First-principles data

r2SCAN+rVV10 run on K adatom on free-standing 1H-WSe2 monolayer with a WSe_3 vacancy cut from the upper face, one W removed with three of its Se neighbours, where it lands from above (remark: this method missed its lab check) finished: signed height from the midplane of the layer, positive above = 3.11 Å
r2SCAN+rVV10 run on single K atom on freestanding h-BN monolayer with a 21.8° tilt grain boundary of pentagon-heptagon (5-7) pairs containing B-B bonds, at the transition state for passing through finished: signed height from the midplane of the layer, positive above = 0.10 Å, Bader charge on the K atom = 0.74 e, local magnetic moment on the K atom from Hirshfeld partitioning = 0.07 μ_B, N↑ − N↓ = 1 μ_B, nearest-neighbor K–N distance = 2.19 Å, nearest-neighbor K–B distance = 2.23 Å
r2SCAN+rVV10 run on lone cobalt adatom on suspended monolayer 1H-WS2 with one oxygen dopant replacing an S atom of the upper face, at the transition state for passing through finished: signed height from the midplane of the layer, positive above = -0.03 Å, Bader charge on the Co atom = 0.27 e, local magnetic moment on the Co atom from Hirshfeld partitioning = 0.61 μ_B, N↑ − N↓ = 1 μ_B, nearest-neighbor Co–W distance = 2.17 Å, nearest-neighbor Co–S distance = 2.37 Å
r2SCAN+rVV10 run on single K atom on Te-deficient freestanding monolayer 1H-MoTe2, one Te atom removed from the top surface, where it lands from below (remark: this method missed its lab check) finished: signed height from the midplane of the layer, positive above = -4.49 Å
rev-vdW-DF2 run on lone iron adatom on suspended monolayer 1H-TaS2 with one oxygen dopant replacing an S atom of the upper face, at the transition state for passing through (remark: the path crosses beside the opening) finished: signed height from the midplane of the layer, positive above = -0.58 Å, Bader charge on the Fe atom = 0.33 e, local magnetic moment on the Fe atom from Hirshfeld partitioning = 1.03 μ_B, N↑ − N↓ = 1.29 μ_B, nearest-neighbor Fe–S distance = 2.20 Å, nearest-neighbor Fe–Ta distance = 2.35 Å
r2SCAN+rVV10 run on single Na atom on freestanding monolayer h-BN with one N vacancy, at the transition state for passing through finished: signed height from the midplane of the layer, positive above = 0.21 Å, Bader charge on the Na atom = 0.81 e, local magnetic moment on the Na atom from Hirshfeld partitioning = 0.00 μ_B, N↑ − N↓ = 0 μ_B, nearest-neighbor Na–N distance = 2.00 Å, nearest-neighbor Na–B distance = 2.28 Å
rev-vdW-DF2 run on lone niobium adatom on suspended monolayer 1H-TaS2 with one oxygen dopant replacing an S atom of the upper face, where it lands from above (remark: the same calculation in r2SCAN+rVV10 missed its lab check) finished: signed height from the midplane of the layer, positive above = 2.11 Å
r2SCAN+rVV10 run on one Bi atom on free-standing monolayer h-BN with a Stone-Wales defect, where it lands from below (remark: this method missed its lab check; the atom heals the defect) finished: signed height from the midplane of the layer, positive above = -3.52 Å
r2SCAN+rVV10 run on one Sn atom on free-standing monolayer 1H-MoS2 with a vacancy of one Mo and three of its S neighbours (cut from the upper face), where it lands from above (remark: this method missed its lab check) finished: signed height from the midplane of the layer, positive above = 2.12 Å
r2SCAN+rVV10 run on one Mg atom on free-standing monolayer 1H-WSe2 with one W vacancy, where it lands from above (remark: this method missed its lab check) finished: signed height from the midplane of the layer, positive above = 0.00 Å
r2SCAN+rVV10 run on single Ag atom on Se-deficient freestanding monolayer 1H-MoSe2, one Se atom removed from the top surface, at the transition state for passing through finished: signed height from the midplane of the layer, positive above = -2.08 Å, Bader charge on the Ag atom = 0.20 e, local magnetic moment on the Ag atom from Hirshfeld partitioning = 0.01 μ_B, N↑ − N↓ = 1 μ_B, nearest-neighbor Ag–Se distance = 2.38 Å, nearest-neighbor Ag–Mo distance = 2.77 Å
rev-vdW-DF2 run on one Au atom on free-standing monolayer 1H-NbS2 with one S vacancy in the upper face, where it lands from below (remark: the same calculation in r2SCAN+rVV10 missed its lab check) finished: signed height from the midplane of the layer, positive above = -1.85 Å
r2SCAN+rVV10 run on lone rhodium adatom on suspended monolayer 1H-MoTe2 with one oxygen dopant replacing an Te atom of the upper face, at the transition state for passing through finished: signed height from the midplane of the layer, positive above = -2.26 Å, Bader charge on the Rh atom = -0.41 e, local magnetic moment on the Rh atom from Hirshfeld partitioning = 0.24 μ_B, N↑ − N↓ = 1 μ_B, nearest-neighbor Rh–Mo distance = 2.42 Å, nearest-neighbor Rh–Te distance = 2.44 Å
r2SCAN+rVV10 run on lone rhodium adatom on suspended monolayer 1H-WS2 with one oxygen dopant replacing an S atom of the upper face, where it lands from below (remark: this method missed its lab check) finished: signed height from the midplane of the layer, positive above = -2.76 Å
r2SCAN+rVV10 run on In adatom on a free-standing 1T-HfS2 monolayer containing a single top-layer S vacancy, at the transition state for passing through finished: signed height from the midplane of the layer, positive above = -1.37 Å, Bader charge on the In atom = 0.39 e, nearest-neighbor In–S distance = 2.41 Å, nearest-neighbor In–Hf distance = 2.72 Å, E_def of the sheet = 4.01 eV
r2SCAN+rVV10 run on Cr adatom on free-standing single-layer hexagonal BN with an SW defect, at the transition state for passing through (remark: the atom heals the defect; the highest hop lies on one face, not in the crossing) finished: signed height from the midplane of the layer, positive above = 2.42 Å, Bader charge on the Cr atom = 0.32 e, local magnetic moment on the Cr atom from Hirshfeld partitioning = 5.30 μ_B, N↑ − N↓ = 6 μ_B, nearest-neighbor Cr–N distance = 2.10 Å, E_def of the sheet = 0.62 eV
r2SCAN+rVV10 run on one Sn atom on free-standing monolayer 1H-MoSe2 with a vacancy of one Mo and three of its Se neighbours (cut from the upper face), where it lands from below (remark: this method missed its lab check) finished: signed height from the midplane of the layer, positive above = -1.95 Å
r2SCAN+rVV10 run on one Ti atom on free-standing monolayer 1H-MoSe2 with a vacancy of one Mo and three of its Se neighbours (cut from the upper face), at the transition state for passing through finished: signed height from the midplane of the layer, positive above = -0.12 Å, Bader charge on the Ti atom = 1.35 e, local magnetic moment on the Ti atom from Hirshfeld partitioning = 0.12 μ_B, N↑ − N↓ = 2 μ_B, nearest-neighbor Ti–Se distance = 2.52 Å, nearest-neighbor Ti–Mo distance = 2.58 Å
rev-vdW-DF2 run on lone rhodium adatom on suspended monolayer 1H-TaS2 with one oxygen dopant replacing an S atom of the upper face, where it lands from below (remark: the same calculation in r2SCAN+rVV10 missed its lab check) finished: signed height from the midplane of the layer, positive above = -1.78 Å
r2SCAN+rVV10 run on single Ru atom on Se-deficient freestanding monolayer 1H-WSe2, one Se atom removed from the top surface, where it lands from above (remark: this method missed its lab check) finished: signed height from the midplane of the layer, positive above = 1.89 Å
r2SCAN+rVV10 run on single Pt atom on freestanding h-BN monolayer with a 21.8° tilt grain boundary of pentagon-heptagon (5-7) pairs containing N-N bonds, where it lands from above (remark: this method missed its lab check) finished: signed height from the midplane of the layer, positive above = 2.00 Å
r2SCAN+rVV10 run on single Ti atom on Se-deficient freestanding monolayer 1H-WSe2, one Se atom removed from the top surface, where it lands from below (remark: this method missed its lab check) finished: signed height from the midplane of the layer, positive above = -3.15 Å
r2SCAN+rVV10 run on one Mo atom on free-standing monolayer 1H-WSe2 with O in place of one Se of the upper face, where it lands from above (remark: this method missed its lab check) finished: signed height from the midplane of the layer, positive above = 3.34 Å
r2SCAN+rVV10 run on InSe monolayer, free-standing, with one top-side Se point vacancy and one Mo atom, where it lands from below (remark: this method missed its lab check) finished: signed height from the midplane of the layer, positive above = -4.14 Å